Computed values

gaseous TiBr3⁻ (triplet, anion of: titanium tribromide) was studied in ωB97X-D3(BJ), where its Hirshfeld charge of the titanium atom equals 0.13 e, its lowest Br Hirshfeld atomic charge equals -0.39 e, its most positive bromine Hirshfeld atomic charge equals -0.36 e, its Hirshfeld spin density on Ti equals 1.88, its lowest Hirshfeld spin population on a single Br atom equals 0.02 and its maximum Hirshfeld spin population on a single Br atom equals 0.05.
Cu incorporated on the Ti sublattice in osbornite (TiN) was studied in RPBE (remark: not checked against measurements), where its trace of the relaxation volume tensor equals 0.8 Å^3, its strain derivative of the formation energy under tensile biaxial strain in the (001) plane equals -19 meV/% and its strain derivative of the defect formation energy under uniaxial tension along [100] equals -8 meV/%.
CH3NC/Ni(111) was studied in rev-vdW-DF2 (remark: this method missed its lab check), where its E_form (ref. CH4(g), NH3(g), H2(g)) equals 2.19 eV.
Within r²SCAN+rVV10, hafnium-doped rocksalt Al0.75Sc0.25N, dopant site fraction 12.5%, compensating cation-vacancy site fraction 4.17% (stress-free, one quasi-random Al28Sc12Hf6N48 cell) is found to have a volume/cation of 19.25 Å^3.